LaSn2Bi (P4/mmm) | r2SCAN+rVV10 | absorption of a small sphere in water (400 to 700 nm) 14 μm²/μm³ | absorption of a small sphere in water (700 to 1350 nm) 3.2 μm²/μm³